DFT results

Formula & Symmetry & Method & Field gradient Vzz (Zr) [×10²¹ V/m²] & Field gradient's asymmetry (Zr) & Quadrupole coupling size (Zr) [MHz] & Highest NQR line (Zr) [MHz] & Field gradient Vzz (Pd) [×10²¹ V/m²] & Field gradient Vzz (Ga) [×10²¹ V/m²] \\
\hline
Zr6PdGa & Pm-3 & DFT-r2SCAN & 12.5 & 0.37 & 53.2 & 15.6 & 0.00 & 0.00 \\